Within r²SCAN+rVV10, BaSrAsCl (#160) is found to have a distance to the convex hull of 20 meV per atom, an atomization energy per atom of 4.14 eV per atom and a volumetric mass density of 4.19 g cm⁻³.

C32H30CoN2O10 (#2) was studied in r²SCAN+rVV10, where its unsigned quadrupole coupling constant (QCC) of Co equals 114 MHz and its highest ν_NQR(Co) equals 23.6 MHz.

BaAg9In4 (#140) was studied in r²SCAN, where its plasma frequency ω_p equals 3.96 eV, its Fermi velocity v_F (rms) equals 5.30 ×10⁵ m/s, its resistivity–mean free path product (ρλ) equals 18.4 ×10⁻¹⁶ Ω m², its minimum unscreened plasma frequency equals 3.52 eV, its maximum plasma frequency equals 4.71 eV and its ρ × λ (best axis) equals 14.0 ×10⁻¹⁶ Ω m².

Within r²SCAN, NaBa2LaF8 (#119) is found to have an electron mass m* in the basal (ab) plane of 12 m_e.